First-principles data

α-cristobalite SiO2(101) with 4.9 single silanols per nm², band of the O-H stretch of weakly hydrogen-bonded OH bonded to Si (one mode per cell) at the reacting site before the step O-SiMe3* + SiH(NMe2)3 → O-SiH(NMe2)2* + SiMe3(NMe2) (earlier: SiMe3(NMe2) binds at O-H and loses NMe2 as HNMe2), 1.6 nm² cell / DFT (PBEsol) / avg. bond length (stretching bonds): 0.985 Å